First-principles data

rhombohedral DyTlO<sub>2</sub> (space group R-3m) was studied in HSE (remark: 4f levels left out), where its calculated energy band gap equals 2.24 eV.
LiCu3MgSi2S7 (space group Cc) was studied in r²SCAN, where its volume equals 18.4 A^3/atom.
Within r²SCAN, the (1 1 0) face of monoclinic Si<sub>16</sub>C<sub>15</sub>N (space group Pm) (remark: may be polar) is found to have a surface energy σ of 2.49 J m-2.
Within r²SCAN, the (0 0 1) face of monoclinic Al<sub>19</sub>Cu<sub>6</sub>S<sub>32</sub> (space group Cm) is found to have a surface energy σ of 0.34 J m-2.
Within r²SCAN, MgHfB3 (space group R-3m) is found to have a formation enthalpy of -0.68 eV per atom.
Within GGA-PBEsol, KMnO₂ (space group Cmcm) is found to have a net spin moment of 0.00 Bohr magnetons per atom.
Hf2Ni2Sn (space group P42/mnm) was studied in GGA-PBEsol, where its formation enthalpy equals -0.61 eV per atom.
CaWN2 (space group P63/mmc) was studied in QSGW, where its calculated energy band gap equals 0.81 eV.
The (0001) face of hexagonal Pb<sub>2</sub>Zr<sub>2</sub>Hf<sub>3</sub>B<sub>8</sub> (space group P-6m2) was studied in r²SCAN, where its E<sub>vac</sub> − E<sub>F</sub> equals 4.56 eV.
The (1 -1 2) face of triclinic Ta<sub>3</sub>IrIn<sub>3</sub>Bi<sub>8</sub>SbO<sub>28</sub> (space group P1) was studied in r²SCAN (remark: may be polar), where its surface energy σ equals 0.88 J m-2.
The (001) surface of Sr2CuNi2GaTe2O12 (space group P-1) (on: cation) was studied in r²SCAN+U, where its CO adsorption energy at a metal or metalloid cation site equals -0.39 eV, its H<sub>2</sub>O adsorption energy at a metal or metalloid cation site equals -0.99 eV and its E<sub>ads</sub>(CO) − E<sub>ads</sub>(H<sub>2</sub>O) on a metal or metalloid ion equals 0.60 eV.
The V<sub>O</sub><sup>0</sup> defect in triclinic W<sub>4</sub>Bi<sub>11</sub>LuTe<sub>4</sub>O<sub>42</sub> (space group P1) (O-rich chemical potentials) was studied in r²SCAN+U, where its formation enthalpy equals 1.51 eV.
The (213) surface of Cu3NbO4 (space group I-42m) was studied in r²SCAN (remark: perhaps lowered by a distortion), where its surface energy σ equals 0.40 J m-2.
Within the study of a defect (r²SCAN, against HSE06's band edges, with one trapped carrier's self-interaction removed), the H<sub>i</sub> defect in monoclinic Ga<sub>6</sub>ZnGe<sub>2</sub>S<sub>14</sub> (space group C2) is found to have a defect formation energy at mid-gap under the most favorable growth conditions of 0.87 eV.
Within r²SCAN, triclinic CdMg<sub>11</sub>Sb<sub>6</sub>N<sub>18</sub> (space group P1) is found to have a modulus of rigidity of 63 GPa and an E of 161 GPa.
orthorhombic CuZr (space group Cmcm) was studied in r²SCAN, where its volume equals 17.4 A^3/atom.